Simulation summary

| compound | space group | method | result |
|---|---|---|---|
| SrPtCl6 | R-3m, rhombohedral | r2SCAN+rVV10 | dNN(Pt–Cl) 2.32 Å; dNN(Sr–Cl) 3.06 Å |
| Cs4EuMg3F12 | R-3m, rhombohedral | r2SCAN | dNN(Mg–F) 1.95 Å; dNN(Eu–F) 2.41 Å; dNN(Cs–F) 3.10 Å |
| Am5S6 | C2/m, monoclinic | r2SCAN+rVV10 | dNN(Am–S) 2.78 Å |
| Y2Zn2Te | R-3m, rhombohedral | r2SCAN | smallest zinc–zinc separation d_min 2.45 Å; dNN(Y–Zn) 3.07 Å; dNN(Y–Te) 3.14 Å |